Calculated properties

PBEsol gives rhombohedral MgBi2HfO6 (space group R3) (+1.5% shear deformation between [11-20] and [0001]) (remark: without LO-TO splitting) a highest zone-center phonon frequency of 675 cm⁻¹.